Simulation summary

detailed balance with unit sticking on rev-vdW-DF2 predicts that atomic Br adsorbed on N-terminated ε-TaN(10-11) (remark: this method missed its lab check on binding energies) has a log10 of the rate constant for desorption in s⁻¹ at 200 °C of -31.3, a log10 of the rate constant for desorption in s⁻¹ at 300 °C of -23.4 and a log10 of the rate constant for desorption in s⁻¹ at 400 °C of -17.8.